Simulation summary

| Compound | Symmetry | System | Theory | Remark | Result |
|---|---|---|---|---|---|
| amorphous gallium-zinc oxide (1:1 Ga:Zn) | - | O atom (neighbours Ga at 1.83 Å (which has 4 O), Ga at 1.85 Å (4 O), Zn at 2.01 Å (3 O); 3.2 Å from the defect) at an O vacancy holding one H (charge +1; as H on metal; the missing O was bonded to 2 Ga and 1 Zn; nearest metals Ga at 1.6 Å, Ga at 2.0 Å, Zn at 2.5 Å, Zn at 3.1 Å and Zn at 3.3 Å) | LAK ΔSCF on r2SCAN geometries | not checked against measurements; a learned potential made the glass; without the cell's charged background, about 0.2 eV higher per unit of positive charge | core-electron binding energy shift ΔCEBE of O 1s from the O mean in the defect-free film 0.64 eV |
| zircon-type HfSiO₄ | - | Si antisite on the Hf site paired with an O monovacancy, charge -2, atom: O with 2 Si at 1.63 to 1.89 Å and 1 Hf at 2.23 Å, 1.9 Å from the defect | HSE06 ΔSCF on r2SCAN geometries | such values missed their lab check | O 1s BE shift vs. pristine crystal -0.53 eV |
| SiO2 on Si0.5Ge0.5(001) strained to Si | - | O atom (bonded to 1 Si at 1.53 Å; 0.0 Å from the defect's centre; 5.5 Å into the amorphous SiO2 from the interface) at an O dangling bond (backed by one Si) (charge -1; 5.5 Å into the amorphous SiO2 from the interface) in a stack | r2SCAN ΔSCF on HSE06 geometries | atoms' shifts narrowly missed their lab check; one small model of the interface; the alloy is an ordered stand-in | O 1s chemical shift from the average binding energy in the bulk-like region of the amorphous SiO₂ in the absence of the defect -5.36 eV |
| hydroxylated (001) surface of monoclinic HfO₂ with 7.6 bridging OH groups per nm² | - | O atom (in Cl2HHfO; bonded to H and Hf, and to Hf of the surface) of the adsorbed product of the step O-HfCl3* + H2O → O-HfCl2(OH)* + HCl (earlier: HfCl4 binds at O-H and loses Cl as HCl), coverage 0.95 per nm² | r2SCAN ΔSCF on r2SCAN+rVV10 geometries | not checked against measurements; the product may have lower forms | O 1s BE shift from O with 2 bonded H neighbors in H₂O vapor -2.67 eV; O 1s BE shift, initial-state part (reference: O bonded to 2 H in gas-phase H₂O) 0.44 eV; O 1s core-level shift minus its initial-state part, relative to O bonded to 2 H in gas-phase H₂O -3.11 eV |
| amorphous HfO₂ film on amorphous In₃GaZn₂O₈ | - | O atom (bonded to 1 H at 0.97 Å and 2 Hf at 2.10 to 2.29 Å; bonded to the added H; 1.4 Å into the amorphous HfO2 from the interface) at an O vacancy with added 2 H (charge +4; 0.7 Å into the amorphous HfO2 from the interface) in a stack | HSE06 ΔSCF | atoms' shifts narrowly missed their lab check; one small model of the interface; includes a wider rearrangement of the stack; the passivant doesn't stay bonded at the defect | O 1s chemical shift from the average binding energy in the bulk-like region of the amorphous HfO₂ in the absence of the defect 1.98 eV |
| amorphous gallium-zinc oxide (2:1 Ga:Zn) | - | O atom (of those within 4 Å) whose 1s level changes most at an O vacancy holding one H (charge +1) | r2SCAN ΔSCF | not checked against measurements; a learned potential made the glass; without the cell's charged background, about 0.2 eV higher per unit of positive charge; some sites include a lasting rearrangement of the glass | relative O 1s binding energy (O mean in the defect-free film set to zero), mean across the 4 sites with 1 Ga + 2 Zn coordination -0.21 eV |
| amorphous InGaZnO4 (cooled at 3 K/ps) | - | O atom (of those within 4 Å) whose 1s level changes most at interstitial H (charge -1) | LAK ΔSCF on r2SCAN geometries | not checked against measurements; a learned potential made the glass; without the cell's charged background, about 0.2 eV higher per unit of positive charge; most sites include a lasting rearrangement of the glass; most sites probably have a lower form | mean O 1s core-level binding-energy shift over 31 sites (relative to the O mean in the defect-free film) -0.31 eV; O 1s BE shift vs. the defect-free film's O mean (lowest of 31 sites) -1.16 eV; shift in O 1s core-electron binding energy (ΔCEBE) from the O average of the film without defects, maximum of 31 sites 0.75 eV; relative O 1s binding energy (O mean in the defect-free film set to zero), mean across the 5 sites with 1 In + 2 Ga coordination -0.26 eV |
| amorphous In-Ga-Zn oxide (In:Ga:Zn = 1:3:2) | - | O atom (of those within 4 Å) whose 1s level changes most at an O vacancy (charge +2) | r2SCAN ΔSCF | not checked against measurements; a learned potential made the glass; without the cell's charged background, about 0.2 eV higher per unit of positive charge; some sites include a lasting rearrangement of the glass | site-averaged O 1s CLS in 1 In + 2 Ga + 1 Zn coordination (6 sites, site BE minus mean O BE in the defect-free film) 0.62 eV; site-averaged O 1s CLS in 1 In + 1 Ga + 1 Zn coordination (3 sites, site BE minus mean O BE in the defect-free film) -0.07 eV; site-averaged O 1s CLS in 1 In + 1 Ga + 2 Zn coordination (3 sites, site BE minus mean O BE in the defect-free film) 0.59 eV |
| amorphous phase of In-Ga-Zn-O with 4:1:1 cation stoichiometry | - | O atom (of a hydroxyl; neighbours Ga at 1.91 Å (which has 4 O), In at 2.28 Å (5 O), In at 2.61 Å (6 O); H at 0.970 Å; 0.97 Å from the defect) at interstitial H (charge -1; as a hydroxyl; nearest metals Ga at 2.4 Å, In at 2.7 Å, In at 2.7 Å, In at 2.9 Å and In at 3.1 Å) | r2SCAN ΔSCF | a learned potential made the glass; metals trap two of the electrons, and in HSE06 such forms are almost never as stable as charge +1; includes a lasting rearrangement of the glass; without the cell's charged background, about 0.2 eV higher per unit of positive charge | core-electron binding energy shift ΔCEBE of O 1s from the O mean in the defect-free film 2.72 eV |
| amorphous-phase In₂O₃ | - | O atom (neighbours In at 2.12 Å (which has 6 O), In at 2.15 Å (6 O), In at 2.21 Å (6 O)), defect-free, quenched sample 5 | r2SCAN ΔSCF | not checked against measurements; a learned potential made the glass | core-electron binding energy shift ΔCEBE of O 1s from the O mean in the defect-free film -0.06 eV |
| a-HfO₂ between platinum (111) contacts | - | added O atom (bonded to 4 Pt at 2.00 to 2.07 Å; 2.9 Å into the electrode from the electrode's outer plane) at interstitial O (2.9 Å into the electrode from the electrode's outer plane) in a stack | r2SCAN ΔSCF | atoms' shifts narrowly missed their lab check; one small model of the interface; the stack has a lower, rebuilt form; includes a wider rearrangement of the stack; the shift's zero is unsure by a few tenths of an eV; includes this model's interface dipole | O 1s XPS chemical shift from the mean binding energy 3–5.5 Å from the metal electrode in defect-free amorphous HfO₂ 1.33 eV |
| amorphous phase of In-Ga-Zn-O with 1:1:2 cation stoichiometry | - | O atom (neighbours Zn at 1.93 Å (which has 4 O), Zn at 1.96 Å (4 O), In at 2.03 Å (5 O); 3.91 Å from the defect) at an O vacancy holding one H (charge +1; as H on metal; the missing O was bonded to 1 In and 2 Zn; nearest metals Zn at 1.9 Å, Zn at 1.9 Å, In at 2.8 Å, Ga at 3.2 Å and Ga at 3.4 Å) | r2SCAN ΔSCF | not checked against measurements; a learned potential made the glass; without the cell's charged background, about 0.2 eV higher per unit of positive charge | core-electron binding energy shift ΔCEBE of O 1s from the O mean in the defect-free film -0.19 eV |
| amorphous gallium-zinc oxide (5:1 Ga:Zn) | - | O atom (of a hydroxyl; neighbours Ga at 1.92 Å (which has 5 O), Ga at 2.17 Å (5 O); H at 0.970 Å; 0.97 Å from the defect) at interstitial H (charge -1; as a hydroxyl; nearest metals Ga at 2.3 Å, Ga at 2.3 Å, Zn at 3.0 Å, Ga at 3.0 Å and Ga at 3.1 Å) | HSE06 ΔSCF on r2SCAN geometries | a learned potential made the glass; the structure isn't a minimum in HSE06; metals trap two of the electrons; without the cell's charged background, about 0.2 eV higher per unit of positive charge | core-electron binding energy shift ΔCEBE of O 1s from the O mean in the defect-free film -0.14 eV |
| metal-insulator-metal stack (monoclinic HfO₂(001), Ti₃AlC(001) electrodes) | - | O atom (bonded to 2 Hf at 2.01 to 2.02 Å and 1 Ti at 2.13 Å; 2.9 Å from the defect's centre; 2.1 Å into the monoclinic HfO2(001) from the electrode's outer plane) at interstitial C (0.5 Å outside the electrode's outer plane) in a stack | r2SCAN ΔSCF | atoms' shifts narrowly missed their lab check; one small model of the interface; the stack's own moments are left out | O 1s BE shift vs. the same atom without the defect -0.16 eV |
| amorphous phase of In-Ga-Zn-O with 5:1:6 cation stoichiometry | - | O atom (neighbours Ga at 1.90 Å (which has 4 O), Zn at 2.01 Å (4 O), In at 2.08 Å (5 O), Zn at 2.18 Å (5 O)), defect-free, quenched sample 5 | r2SCAN ΔSCF | not checked against measurements; a learned potential made the glass | core-electron binding energy shift ΔCEBE of O 1s from the O mean in the defect-free film 0.62 eV |
| amorphous phase of In-Ga-Zn-O with 3:1:1 cation stoichiometry | - | O atom (neighbours Ga at 1.87 Å (which has 5 O), Zn at 1.91 Å (4 O), In at 2.07 Å (6 O); 2.4 Å from the defect) at an O vacancy holding one H (charge +1; as H on metal; the missing O was bonded to 1 In and 2 Ga; nearest metals Ga at 1.9 Å, Ga at 2.2 Å, In at 2.8 Å, In at 3.4 Å and In at 3.5 Å) | LAK ΔSCF on r2SCAN geometries | not checked against measurements; a learned potential made the glass; without the cell's charged background, about 0.2 eV higher per unit of positive charge | core-electron binding energy shift ΔCEBE of O 1s from the O mean in the defect-free film -0.33 eV |
| amorphous ZrO₂ film on amorphous Al₂O₃ | - | O atom (bonded to 2 Al at 1.73 to 1.76 Å with an angle of 115°; 3.3 Å from the defect's centre; 4.7 Å into the amorphous Al2O3 from the other interface) at an O vacancy (charge 0; 5.2 Å into the amorphous Al2O3 from the interface) in a stack | PBEsol ΔSCF on HSE06 geometries | atoms' shifts narrowly missed their lab check; one small model of the interface; includes this model's interface dipole | O 1s chemical shift from the average binding energy in the bulk-like region of the amorphous ZrO₂ in the absence of the defect 0.28 eV; initial-state O 1s CLS vs. the mean line of the defect-free a-ZrO₂ interior -0.65 eV; O 1s final-state shift, referenced to the mean peak position in the interior of the pristine amorphous ZrO₂ 0.93 eV |
| amorphous HfO₂ film on amorphous InGa₃Zn₂O₈ | - | O atom (bonded to 1 H at 0.97 Å, 1 Ga at 1.91 Å and 1 Zn at 1.92 Å; bonded to the added H; 1.5 Å into the amorphous InGa3Zn2O8 from the interface) at Al on Ga's site with added H (charge +1; 1.4 Å into the amorphous InGa3Zn2O8 from the interface) in a stack | r2SCAN ΔSCF on HSE06 geometries | atoms' shifts narrowly missed their lab check; one small model of the interface | O 1s chemical shift from the average binding energy in the bulk-like region of the amorphous InGa₃Zn₂O₈ in the absence of the defect 1.17 eV |
| bare Si0.5Ge0.5(100), with buckled dimers (p(2×2)) | - | O atom (bonded to 2 O) of intact adsorbed O3, coverage 0.82 per nm² | HSE06 ΔSCF on r2SCAN+rVV10 geometries | not checked against measurements; one random arrangement of the alloy; at best metastable, as a reacted form is lower; less sure, as electrons probably drifted into a level that the hole pulls down | O 1s XPS binding-energy shift relative to O bonded to 2 O in O₃ gas -9.46 eV |
| amorphous phase of In-Ga-Zn-O with 2:1:3 cation stoichiometry | - | O atom (neighbours Zn at 1.92 Å (which has 4 O), Zn at 1.97 Å (4 O), In at 2.19 Å (5 O), In at 2.20 Å (6 O); 2.67 Å from the defect) at an O vacancy holding one H (charge +1; as H on metal; the missing O was bonded to 2 In and 2 Zn; nearest metals Zn at 2.0 Å, In at 2.1 Å, In at 2.4 Å, Zn at 2.5 Å and Zn at 3.5 Å) | r2SCAN ΔSCF | not checked against measurements; a learned potential made the glass; without the cell's charged background, about 0.2 eV higher per unit of positive charge | core-electron binding energy shift ΔCEBE of O 1s from the O mean in the defect-free film 0.47 eV |
| amorphous In-Ga oxide (In:Ga = 1:2) | - | O atom (of a hydroxyl; neighbours Ga at 1.85 Å (which has 4 O), In at 2.25 Å (4 O); H at 0.973 Å; 0.97 Å from the defect) at interstitial H (charge -1; as a hydroxyl; nearest metals Ga at 2.5 Å, Ga at 2.6 Å, In at 2.7 Å, In at 3.2 Å and Ga at 3.2 Å) | HSE06 ΔSCF on r2SCAN geometries | a learned potential made the glass; metals trap two of the electrons, and in HSE06 such forms are almost never as stable as charge +1; without the cell's charged background, about 0.2 eV higher per unit of positive charge | core-electron binding energy shift ΔCEBE of O 1s from the O mean in the defect-free film 0.91 eV |
| monoclinic ZrO2 | P21/c | Hf on Zr's site next to N on O's site, charge -1, on the O site with 4 Zr at 2.15 to 2.27 Å, atom: O with 2 Zr at 2.05 to 2.14 Å and 1 Hf at 2.11 Å, 2.1 Å from the defect | r2SCAN ΔSCF | such values missed their lab check | O 1s XPS chemical shift vs. the equivalent site in the defect-free crystal -0.29 eV; O 1s core-level binding energy shift relative to the average over O sites in the perfect crystal -0.52 eV; initial-state O 1s binding-energy shift with respect to the corresponding site in the pristine crystal -0.31 eV; final-state contribution to the O 1s core-level shift relative to the same site in the perfect crystal 0.02 eV |
| β-Si₃N₄(0001) slab terminated by 6.0 NH₂ and 6.0 NH per square nanometer of surface | - | O atom (in a molecule with no bond to the surface; bonded to C and Hf; O-C 1.42 Å, O-Hf 1.91 Å) of intact adsorbed Hf(OtBu)4, coverage 0.67 per nm² | r2SCAN ΔSCF on r2SCAN+rVV10 geometries | not checked against measurements | core-level O 1s binding-energy shift (relative to O bonded to C and Hf in gaseous Hf(OtBu)4) -0.10 eV; initial-state part of the O 1s shift (relative to O bonded to C and Hf in gaseous Hf(OtBu)4) 0.57 eV; final-state (screening) part of the O 1s shift (relative to O bonded to C and Hf in gaseous Hf(OtBu)4) -0.67 eV |
| amorphous Al₂O₃ film on amorphous InGaZn₄O₇ | - | O atom (bonded to 3 Al at 1.83 Å; 2.5 Å from the defect's centre; 5.0 Å into the amorphous Al2O3 from the interface) at an O vacancy with added N (charge -1; 5.3 Å into the amorphous Al2O3 from the interface) in a stack | r2SCAN ΔSCF on HSE06 geometries | atoms' shifts narrowly missed their lab check; one small model of the interface | O 1s chemical shift from the average binding energy in the bulk-like region of the amorphous Al₂O₃ in the absence of the defect -1.57 eV |